Simulation summary

Formula	Symmetry	Case	Functional	Result	measured
Cs2SnF4	Pmmn	-	r2SCAN	density 3.94 g/cm³; energy above competing phases 36 meV/atom; cohesive energy 3.90 eV/atom	-
Na₂Li₄Mg₁₀O₁₃	R-3m	-	r2SCAN+rVV10	density 3.04 g/cm³; energy above competing phases 74 meV/atom; cohesive energy 4.78 eV/atom; states at Fermi level 0.13 per eV per atom	-
SrNdAlGeO₆	P2₁/m	-	r2SCAN	density 6.56 g/cm³; energy above competing phases 20 meV/atom	-
IrPt₅Zn₃Al₃	P3m1	-	MS2	density 14.40 g/cm³; states at Fermi level 0.36 per eV per atom	-
BaNbTcO7	R-3	-	r2SCAN	density 4.73 g/cm³; energy above competing phases 31 meV/atom; cohesive energy 5.92 eV/atom	-
Pd3Cu2	I4/mmm	-	r2SCAN	density 10.90 g/cm³; energy above competing phases 5 meV/atom; cohesive energy 4.11 eV/atom; states at Fermi level 0.63 per eV per atom	-
YHfAu₆	P2₁/m	-	r2SCAN	density 15.95 g/cm³; energy above competing phases 8 meV/atom; cohesive energy 4.50 eV/atom; states at Fermi level 0.34 per eV per atom	-
Tb₆Mg₂₂Zr	R3m	-	r2SCAN	density 3.63 g/cm³; energy above competing phases 51 meV/atom; states at Fermi level 0.60 per eV per atom	-
Ga₂GeSe₂	P3m1	-	r2SCAN+rVV10	density 5.06 g/cm³; energy above competing phases 9 meV/atom; cohesive energy 3.64 eV/atom	-
BeCO3	I41/acd	-	r2SCAN+rVV10	density 2.25 g/cm³; energy above competing phases 11 meV/atom; cohesive energy 6.08 eV/atom	-
Ca₁₅Ir₁₆In₈	Pmm2	no spin	r2SCAN	density 8.72 g/cm³; cohesive energy 4.69 eV/atom; states at Fermi level 0.52 per eV per atom	-
BaHfN₂	P4/nmm	-	PBEsol	density 8.15 g/cm³; energy above competing phases -98 meV/atom	-
Y4In2Se7	P21/m	-	r2SCAN	density 5.03 g/cm³; energy above competing phases 82 meV/atom; cohesive energy 4.72 eV/atom	-
Ta₂CuGeSi₂As	P4/nmm	-	r2SCAN	density 9.80 g/cm³; cohesive energy 5.51 eV/atom; states at Fermi level 0.23 per eV per atom	-
GaIrV₂O₈	Cm	-	r2SCAN+U	density 6.72 g/cm³; energy above competing phases 72 meV/atom	-
Li2Tl3AgIn6Se12	Cm	-	r2SCAN+rVV10	density 6.49 g/cm³; energy above competing phases 38 meV/atom; cohesive energy 3.29 eV/atom	-
Ca3Ga3TaSi2O14	P321	-	r2SCAN	density 4.64 g/cm³; energy above competing phases 4 meV/atom; cohesive energy 6.03 eV/atom	density 4.63 g/cm³ (langasite type, single crystal, 298 K)
CaCo2Ge2	I4/mmm	-	r2SCAN	density 6.29 g/cm³; energy above competing phases -54 meV/atom; cohesive energy 4.26 eV/atom; states at Fermi level 0.35 per eV per atom	-
BaSc₂TeSe₃	Cmcm	-	r2SCAN	density 5.10 g/cm³; cohesive energy 4.84 eV/atom	-
GeSi₃O₈	P3₂21	-	r2SCAN	density 3.07 g/cm³; energy above competing phases 22 meV/atom; cohesive energy 6.08 eV/atom	-
Lu₇AgGe₄O₂₀	P1	-	r2SCAN	density 7.56 g/cm³; energy above competing phases 62 meV/atom; cohesive energy 6.10 eV/atom	-
CsNbSe₂	P-6m2	-	r2SCAN+rVV10	density 6.37 g/cm³; cohesive energy 4.38 eV/atom	-
Li₃VO₄ (lithium orthovanadate)	P-43m	-	r2SCAN+U	density 2.70 g/cm³; energy above competing phases 25 meV/atom	-
Rh₂InSn₃	Fmm2	-	r2SCAN	density 9.52 g/cm³; energy above competing phases 66 meV/atom; cohesive energy 4.22 eV/atom; states at Fermi level 0.44 per eV per atom	-